Calculated properties

LaYCuAg (F4̄3m) by r²SCAN => 3d-projected electron count per Cu site in the occupied bands 9.7, band center ε_3d − EF of occupied Cu states -2.93 eV, 4d-projected electron count per Ag site in the occupied bands 9.7, band center ε_4d − EF of occupied Ag states -5.30 eV
Nb₄CoSi (P4/mcc) by r²SCAN => 4d-projected electron count per Nb site in the occupied bands 4.2, band center ε_4d − EF of occupied Nb states -2.09 eV, 3d-projected electron count per Co site in the occupied bands 7.8, band center ε_3d − EF of occupied Co states -2.16 eV, 3p-projected electron count per Si site in the occupied bands 2.9, band center ε_3p − EF of occupied Si states -3.72 eV
Mg₁₄NbBi (P6̄m2) by r²SCAN => 4d-projected electron count per Nb site in the occupied bands 5.3, band center ε_4d − EF of occupied Nb states -1.20 eV, 6s-projected electron count per Bi site in the occupied bands 1.9, band center ε_6s − EF of occupied Bi states -11.53 eV, 6p-projected electron count per Bi site in the occupied bands 4.7, band center ε_6p − EF of occupied Bi states -3.38 eV
SnRuTe (P21/c) by r²SCAN => 5s-projected electron count per Sn site in the occupied bands 1.5, centre of gravity of the occupied Sn 5s states with respect to the top of the valence band -6.87 eV, 5p-projected electron count per Sn site in the occupied bands 2.4, centre of gravity of the occupied Sn 5p states with respect to the top of the valence band -2.85 eV, 4d-projected electron count per Ru site in the occupied bands 7.5, centre of gravity of the occupied Ru 4d states with respect to the top of the valence band -2.03 eV
Sc₂MgGa₉ (P4/mmm) by r²SCAN => 3d-projected electron count per Sc site in the occupied bands 2.1, band center ε_3d − EF of occupied Sc states -2.34 eV, 4s-projected electron count per Ga site in the occupied bands 1.2, band center ε_4s − EF of occupied Ga states -6.24 eV, 4p-projected electron count per Ga site in the occupied bands 2.1, band center ε_4p − EF of occupied Ga states -3.96 eV
La₂Ag₄Ga₃Al (P4̄m2) by r²SCAN => 5d-projected electron count per La site in the occupied bands 2.1, band center ε_5d − EF of occupied La states -2.02 eV, 4f-projected electron count per La site in the occupied bands 0.1, band center ε_4f − EF of occupied La states -1.56 eV, 4d-projected electron count per Ag site in the occupied bands 9.7, band center ε_4d − EF of occupied Ag states -5.29 eV
CaPdZnGa (R3m) by r²SCAN => 4d-projected electron count per Pd site in the occupied bands 9.5, band center ε_4d − EF of occupied Pd states -3.44 eV, 3d-projected electron count per Zn site in the occupied bands 10, band center ε_3d − EF of occupied Zn states -7.48 eV, 4s-projected electron count per Ga site in the occupied bands 1.4, band center ε_4s − EF of occupied Ga states -6.61 eV
URhGa₅ (P4/mmm) by r²SCAN => 4s-projected electron count per Ga site in the occupied bands 1.0, band center ε_4s − EF of occupied Ga states -6.44 eV, 4p-projected electron count per Ga site in the occupied bands 1.8, band center ε_4p − EF of occupied Ga states -3.38 eV
FrOCN (Ima2) by r²SCAN => 2p-projected electron count per C site in the occupied bands 1.9, centre of gravity of the occupied C 2p states with respect to the top of the valence band -4.10 eV, 2p-projected electron count per O site in the occupied bands 4.7, centre of gravity of the occupied O 2p states with respect to the top of the valence band -3.69 eV, 2p-projected electron count per N site in the occupied bands 3.9, centre of gravity of the occupied N 2p states with respect to the top of the valence band -1.51 eV
Ba₃Cu₂Sn₇ (Cmmm) by r²SCAN => 5p-projected electron count per Ba site in the occupied bands 6.0, band center ε_5p − EF of occupied Ba states -13.53 eV, 3d-projected electron count per Cu site in the occupied bands 9.7, band center ε_3d − EF of occupied Cu states -3.18 eV, 5s-projected electron count per Sn site in the occupied bands 1.7, band center ε_5s − EF of occupied Sn states -6.96 eV
SrPdPtGe₂ (P4/nmm) by r²SCAN => 4p-projected electron count per Ge site in the occupied bands 3.0, band center ε_4p − EF of occupied Ge states -3.32 eV
GdNi₉In₂ (P4/mbm) by r²SCAN => 5s-projected electron count per In site in the occupied bands 1.2, band center ε_5s − EF of occupied In states -6.75 eV, 5p-projected electron count per In site in the occupied bands 2.5, band center ε_5p − EF of occupied In states -3.95 eV
NaBa4U3O12 (Im-3m) by r2SCAN+U => 5p-projected electron count per Ba site in the occupied bands 5.9, centre of gravity of the occupied Ba 5p states with respect to the top of the valence band -12.97 eV, 6d-projected electron count per U site in the occupied bands 1.7, centre of gravity of the occupied U 6d states with respect to the top of the valence band -4.31 eV, 5f-projected electron count per U site in the occupied bands 2.7, centre of gravity of the occupied U 5f states with respect to the top of the valence band -1.71 eV
Pd₈Ge₂As (C2/m) by r²SCAN => 4d-projected electron count per Pd site in the occupied bands 9.3, band center ε_4d − EF of occupied Pd states -3.07 eV, 4s-projected electron count per Ge site in the occupied bands 1.4, band center ε_4s − EF of occupied Ge states -9.61 eV, 4p-projected electron count per Ge site in the occupied bands 2.7, band center ε_4p − EF of occupied Ge states -4.38 eV
FeTa₃S₆ (P6₃22) by r²SCAN => 3d-projected electron count per Fe site in the occupied bands 6.4, band center ε_3d − EF of occupied Fe states -2.98 eV, 5d-projected electron count per Ta site in the occupied bands 4.0, 3p-projected electron count per S site in the occupied bands 4.5, band center ε_3p − EF of occupied S states -4.14 eV
LiPaU₂S₄ (P2/m) by r²SCAN => 3p-projected electron count per S site in the occupied bands 4.4, band center ε_3p − EF of occupied S states -4.77 eV
Ni₂(TeO₃)Cl₂ (P2₁/m) by r2SCAN+U+rVV10 => 3p-projected electron count per Cl site in the occupied bands 5.6, centre of gravity of the occupied Cl 3p states with respect to the top of the valence band -2.38 eV, 2p-projected electron count per O site in the occupied bands 5.1, centre of gravity of the occupied O 2p states with respect to the top of the valence band -3.32 eV
V₅Rh₄Ir (P4/mmm) by r²SCAN => 3d-projected electron count per V site in the occupied bands 3.8, band center ε_3d − EF of occupied V states -2.04 eV, 4d-projected electron count per Rh site in the occupied bands 8.2, band center ε_4d − EF of occupied Rh states -3.26 eV, 5d-projected electron count per Ir site in the occupied bands 7.9, band center ε_5d − EF of occupied Ir states -3.63 eV
Cu₂Au₄Ga (I4/mmm) by r²SCAN => 4p-projected electron count per Ga site in the occupied bands 2.7, band center ε_4p − EF of occupied Ga states -4.56 eV
Ba₂AuZn₃Sn₄ (P4̄m2) by r²SCAN => 5p-projected electron count per Ba site in the occupied bands 6.0, band center ε_5p − EF of occupied Ba states -13.77 eV, 5d-projected electron count per Au site in the occupied bands 9.7, band center ε_5d − EF of occupied Au states -4.71 eV, 3d-projected electron count per Zn site in the occupied bands 10, band center ε_3d − EF of occupied Zn states -7.57 eV
hcp Au (P6₃/mmc) by r²SCAN => 5d-projected electron count per Au site in the occupied bands 9.8, band center ε_5d − EF of occupied Au states -4.24 eV
La3PdCu2In3 (P-62m) by r²SCAN => 5d-projected electron count per La site in the occupied bands 2.2, band center ε_5d − EF of occupied La states -2.03 eV, 4f-projected electron count per La site in the occupied bands 0.2, band center ε_4f − EF of occupied La states -1.42 eV, 4d-projected electron count per Pd site in the occupied bands 9.2, band center ε_4d − EF of occupied Pd states -3.14 eV
BaHgP₂O₇ (P1̄) by r²SCAN => 2p-projected electron count per O site in the occupied bands 5.1, centre of gravity of the occupied O 2p states with respect to the top of the valence band -2.96 eV
LaIr4Ga6 (P-6m2) by r²SCAN => 4s-projected electron count per Ga site in the occupied bands 1.1, band center ε_4s − EF of occupied Ga states -6.84 eV, 4p-projected electron count per Ga site in the occupied bands 2.0, band center ε_4p − EF of occupied Ga states -4.08 eV
CrV5O12 (C2) by r2SCAN+U => 3d-projected electron count per Cr site in the occupied bands 4.0, centre of gravity of the occupied Cr 3d states with respect to the top of the valence band -3.05 eV, 3d-projected electron count per V site in the occupied bands 3.0, centre of gravity of the occupied V 3d states with respect to the top of the valence band -4.00 eV, 2p-projected electron count per O site in the occupied bands 4.8, centre of gravity of the occupied O 2p states with respect to the top of the valence band -4.13 eV
Rb₂Ba₃Br₈ (C2/m) by r2SCAN+rVV10 => 4p-projected electron count per Rb site in the occupied bands 6.0, centre of gravity of the occupied Rb 4p states with respect to the top of the valence band -8.78 eV, 5p-projected electron count per Ba site in the occupied bands 6.0, centre of gravity of the occupied Ba 5p states with respect to the top of the valence band -10.78 eV, 4p-projected electron count per Br site in the occupied bands 5.8, centre of gravity of the occupied Br 4p states with respect to the top of the valence band -0.63 eV
K₂PdS₈O₂₆ (P1̄) by r²SCAN => 3p-projected electron count per K site in the occupied bands 6.0, centre of gravity of the occupied K 3p states with respect to the top of the valence band -11.31 eV, 4d-projected electron count per Pd site in the occupied bands 8.6, centre of gravity of the occupied Pd 4d states with respect to the top of the valence band -1.15 eV, 3p-projected electron count per S site in the occupied bands 1.3, centre of gravity of the occupied S 3p states with respect to the top of the valence band -7.17 eV
Mg₃Pd₂AuIn₃ (P6̄2m) by r²SCAN => 5p-projected electron count per In site in the occupied bands 2.7, band center ε_5p − EF of occupied In states -3.14 eV
SrPd₆SiAs₃ (P6̄m2) by r²SCAN => 4d-projected electron count per Pd site in the occupied bands 9.3, band center ε_4d − EF of occupied Pd states -3.61 eV, 3p-projected electron count per Si site in the occupied bands 2.8, band center ε_3p − EF of occupied Si states -4.60 eV, 4s-projected electron count per As site in the occupied bands 1.7, band center ε_4s − EF of occupied As states -11.55 eV
Pd₆PtGa₂ (Fmmm) by r²SCAN => 4d-projected electron count per Pd site in the occupied bands 9.3, band center ε_4d − EF of occupied Pd states -2.78 eV, 5d-projected electron count per Pt site in the occupied bands 9.0, band center ε_5d − EF of occupied Pt states -2.97 eV, 4s-projected electron count per Ga site in the occupied bands 1.1, band center ε_4s − EF of occupied Ga states -7.27 eV
HfAsH (P6̄m2) by r²SCAN => 1s-projected electron count per H site in the occupied bands 1.1, centre of gravity of the occupied H 1s states with respect to the top of the valence band -5.90 eV
Ag₂NbF₈ (C2/m) by r2SCAN+rVV10 => 4d-projected electron count per Ag site in the occupied bands 9.6, band center ε_4d − EF of occupied Ag states -1.82 eV, 4d-projected electron count per Nb site in the occupied bands 2.2, band center ε_4d − EF of occupied Nb states -6.29 eV, 2p-projected electron count per F site in the occupied bands 5.5, band center ε_2p − EF of occupied F states -4.49 eV